Within LAK on r2SCAN geometries, an O atom (bonded to 4 Ga; 2.65 Å from the defect) at an O vacancy holding one H (charge -1; as H on metal; the missing O was bonded to 3 Ga; nearest metals Ga at 1.7 Å, Ga at 1.9 Å, Ga at 2.2 Å, Ga at 2.7 Å and Ga at 3.2 Å) in Ga2O3 in the amorphous phase (remark: such values missed their lab check; a learned potential made the glass; metals trap two of the electrons, and in HSE06 such forms are almost never as stable as charge +1) is found to have a nuclear quadrupole coupling constant C_Q of ¹⁷O of 3.00 MHz.
An O atom (bonded to 2 Ga and 2 Zn at 1.89 to 2.15 Å) in amorphous InGaZnO4 cooled from the melt at 270 K/ps (sample 7, generated by quenching, no defect introduced) was studied in LAK on r2SCAN geometries (remark: such values missed their lab check; a learned potential made the glass), where its nuclear quadrupole coupling constant C_Q of ¹⁷O equals -2.22 MHz.
Within r²SCAN, an O atom (bonded to 2 In and 2 Ga at 1.96 to 2.32 Å) in amorphous In-Ga-O with In:Ga = 1:5 (sample 1, generated by quenching, no defect introduced) (remark: such values missed their lab check; a learned potential made the glass) is found to have a nuclear quadrupole coupling constant C_Q of ¹⁷O of 1.29 MHz and a quadrupolar asymmetry parameter ηQ of 0.45.
An O atom (bonded to 4 In at 2.10 to 2.26 Å) in a-In–Ga–Zn–O with cation ratio In:Ga:Zn = 2:1:1 (sample 5, generated by quenching, no defect introduced) was studied in r²SCAN (remark: such values missed their lab check; a learned potential made the glass; the sign means little, as η is near 1), where its nuclear quadrupole coupling constant C_Q of ¹⁷O equals 1.84 MHz and its quadrupolar asymmetry parameter ηQ equals 0.95.
An O atom (bonded to 2 In and 2 Zn at 1.99 to 2.28 Å) in a-In–Ga–Zn–O with cation ratio In:Ga:Zn = 1:3:6 (sample 2, generated by quenching, no defect introduced) was studied in HSE06 on r2SCAN geometries (remark: such values missed their lab check; a learned potential made the glass), where its nuclear quadrupole coupling constant C_Q of ¹⁷O equals 1.68 MHz.
Within LAK on r2SCAN geometries, an O atom (of a hydroxyl; neighbours Ga at 1.86 Å (which has 4 O), Ga at 1.92 Å (6 O); H at 0.996 Å; 1.0 Å from the defect) at interstitial H (charge +1; as a hydroxyl; nearest metals Ga at 2.3 Å, Ga at 2.4 Å, Ga at 2.6 Å, Zn at 2.7 Å and In at 2.7 Å) in a-In–Ga–Zn–O with cation ratio In:Ga:Zn = 2:2:1 (remark: such values missed their lab check; a learned potential made the glass) is found to have a nuclear quadrupole coupling constant C_Q of ¹⁷O of 5.59 MHz and a quadrupolar asymmetry parameter ηQ of 0.77.
Within LAK on r2SCAN geometries, an O atom (bonded to 1 In, 1 Ga and 1 Zn; 2.99 Å from the defect) at an O vacancy (charge 0; the missing O was bonded to 1 In, 1 Ga and 2 Zn; nearest metals Ga at 1.5 Å, Zn at 1.5 Å, Zn at 2.3 Å, In at 2.7 Å and Ga at 3.4 Å) in a-In–Ga–Zn–O with cation ratio In:Ga:Zn = 1:3:2 (remark: such values missed their lab check; a learned potential made the glass) is found to have a nuclear quadrupole coupling constant C_Q of ¹⁷O of 5.61 MHz.
An O atom (bonded to 1 In, 1 Ga and 2 Zn; 3.80 Å from the defect) at interstitial H (charge +1; as a hydroxyl; nearest metals Zn at 2.3 Å, Zn at 2.6 Å, Zn at 2.7 Å, In at 2.8 Å and In at 2.8 Å) in a-In–Ga–Zn–O with cation ratio In:Ga:Zn = 4:2:3 was studied in LAK on r2SCAN geometries (remark: such values missed their lab check; a learned potential made the glass), where its nuclear quadrupole coupling constant C_Q of ¹⁷O equals -1.65 MHz.
Within HSE06 on r2SCAN geometries, an O atom (bonded to 1 In, 1 Ga and 1 Zn at 1.86 to 2.16 Å) in a-In–Ga–Zn–O with cation ratio In:Ga:Zn = 3:1:2 (sample 3, generated by quenching, no defect introduced) (remark: such values missed their lab check; a learned potential made the glass) is found to have a nuclear quadrupole coupling constant C_Q of ¹⁷O of 2.90 MHz.
Within r²SCAN, an O atom (bonded to 4 Zn at 1.87 to 1.98 Å) in amorphous In-Zn-O with In:Zn = 1:5 (sample 1, generated by quenching, no defect introduced) (remark: such values missed their lab check; a learned potential made the glass; the sign means little, as η is near 1) is found to have a nuclear quadrupole coupling constant C_Q of ¹⁷O of -1.38 MHz and a quadrupolar asymmetry parameter ηQ of 0.99.
An O atom (bonded to 2 Ga and 1 Zn at 1.82 to 2.00 Å) in a-In–Ga–Zn–O with cation ratio In:Ga:Zn = 1:2:1 (sample 4, generated by quenching, no defect introduced) was studied in r²SCAN (remark: such values missed their lab check; a learned potential made the glass), where its nuclear quadrupole coupling constant C_Q of ¹⁷O equals 5.22 MHz and its quadrupolar asymmetry parameter ηQ equals 0.70.
Within HSE06 on r2SCAN geometries, an O atom (bonded to 4 In; 3.13 Å from the defect) at interstitial H (charge -1; as a hydroxyl; nearest metals In at 2.6 Å, In at 2.6 Å, In at 2.8 Å, In at 2.9 Å and In at 3.0 Å) in In2O3 in the amorphous phase (remark: such values missed their lab check; a learned potential made the glass; it may ionize in a larger cell; metals trap two of the electrons, and in HSE06 such forms are almost never as stable as charge +1; includes a lasting rearrangement of the glass) is found to have a nuclear quadrupole coupling constant C_Q of ¹⁷O of -2.47 MHz.